## ScBi2AlO6 (P21/c), Si substituting for Bi, 1 in 8
r2SCAN meta-GGA results
total magnetization of the cell: 1 μB

## monoclinic Fr<sub>5</sub>BrClI<sub>3</sub> (Cm)
r2SCAN meta-GGA results
remark: doubtful
orientationally averaged effective hole mass (harmonic average): 1.825 m₀

## ScAsTe (P4/nmm)
PET-MAD-S 1.6 (machine-learned potential) results
remark: without LO-TO splitting
highest optical phonon frequency at Γ: 199 cm-1

## tetragonal SrMgHfPt<sub>2</sub>(100) surface (I-4m2), film thickness 6.5 Å
r2SCAN meta-GGA results
surface energy γ: 1.2 J m⁻²

## cubic AgIn<sub>3</sub> (Pm-3m), point defect V<sub>In</sub><sup>0</sup> (10-fold site), 24-atom simulation cell
DFT-LDA results
remark: doubtful
DOS within ~0.4 eV of E<sub>F</sub>: 0.389 states/eV per atom

## orthorhombic Co<sub>2</sub>IrNi<sub>3</sub>GeSi<sub>5</sub> (Pmm2)
SCAN+rVV10 results
DOS within ~0.4 eV of E<sub>F</sub>: 0.313 states/eV per atom
spin polarisation near the Fermi level: -18.76 %
maximum spin magnetic moment on a single atom: 0.704 μB

## triclinic Na<sub>3</sub>MgHP<sub>2</sub>O<sub>8</sub> (P-1), point defect Si<sub>P</sub>, substitution level 1/6
BEEF-vdW results
remark: doubtful: it includes the strain energy of another functional's geometry
substitution energy E<sub>sub</sub>: 1.4 eV

## MgHf3N4 (Pm-3m), neutral N vacancy (next to 6 Hf), 32-atom cell, from the pure elements
MACE-MPA-0 (machine-learned potential) results
formation energy: 3.9 eV